## zinc-blende GeSi, Cr_Si, chemically ordered model, uncharged defect, 2 unpaired e⁻
HSE06 results
remark: from a small supercell, whose images affect the defect strongly
on-site force constant of Cr (in any direction): 9.6 eV/Å²

## In-Zn-O in the amorphous phase (In:Zn at. ratio 1:1), 11 non-hydroxyl O atoms (those within 4 Å of the defect) at interstitial H (charge +1; as a hydroxyl; nearest metals In at 2.5 Å, In at 2.7 Å, In at 2.7 Å, Zn at 2.8 Å and Zn at 2.9 Å)
r²SCAN results
remark: not checked against measurements; a learned potential made the glass; includes a lasting rearrangement of the glass; without the cell's charged background, about 0.2 eV higher per unit of positive charge
mean initial-state O 1s binding-energy shift (relative to the same atoms without the defect): 0.07 eV